DFT results

RuCr in Cmcm by r2SCAN -> density 9.35 g/cm³, energy above competing phases 161 meV/atom, cohesive energy 4.73 eV/atom, states at Fermi level 0.90 per eV per atom
LiLaSnP2 in Cmc21 by r2SCAN -> formation energy -0.9 eV/atom
FrFeSn2O6 in P-1 by r2SCAN+U -> density 5.43 g/cm³
PtNiO₃ in R3c by r2SCAN+U -> magnetic moment 0.0 μB/atom